Computed values

formula & method & remark & nearest-neighbour Zr–S distance in charge state +1 [Å] & Bader partial charge on the Zr atom, cell charge +1 [e] & nearest-neighbour H–S distance in charge state +1 [Å] & perpendicular height of the H atom above the sheet's outermost atomic plane for q = +1 [Å] & Bader partial charge on the H atom, cell charge +1 [e] & spin magnetic moment per supercell, charge state 0 [μ_B] \\
\hline
Zr-doped 2H-MoS$_2$ monolayer (free-standing) with Zr replacing Mo and a neighbouring adsorbed H atom & HSE06 & the same atoms are lower as another defect; such sites, shapes and spins missed their lab check & 2.49 & 1.92 & 1.35 & 1.28 & 0.10 & 1 \\
Zr-doped 2H-WS$_2$ monolayer (free-standing) with Zr replacing W and a neighbouring adsorbed H atom & HSE06 & the same atoms are lower as another defect; such sites, shapes and spins missed their lab check & 2.48 & 1.90 & 1.35 & 1.26 & 0.10 & 1 \\